Calculated properties

DD-PBE0 on HSE06 geometries predicts that a Lu–F defect pair (Lu_{Hf}–F_{O}) in monoclinic hafnium(IV) oxide (charge -1, spin 1/2, on the O site with 3 Hf at a mean 2.08 Å, about C1 symmetry, nucleus: Lu with 6 O at 2.14 to 2.32 Å and 1 F at 2.23 Å, part of the defect, 4.22 Å from the atom with the most spin) has a spin-up minus spin-down electron count in the atom's Voronoi cell of 0.000 electrons.